orthorhombic Al4Cu2Ir (space group Cmmm, no. 65); DFT-PBEsol; lowest optical phonon frequency at Γ (imaginary shown as negative) 100.3 cm^-1; electron-phonon coupling strength λ 0.232; electron mean free path at room temperature 19.26 nm